Calculated properties

## monoclinic hafnium oxide in #14, oxygen vacancy next to sulfur incorporated on the oxygen sublattice, charge -2, on the O site with 3 Hf at 2.04 to 2.14 Å, atom: Hf with 5 O at 2.08 to 2.24 Å and 1 S at 2.41 Å, 2.1 Å from the defect
r²SCAN results
Bader charge of Hf (ground state): 2.16 e
change in the Bader charge of Hf (from the perfect crystal): -0.49 e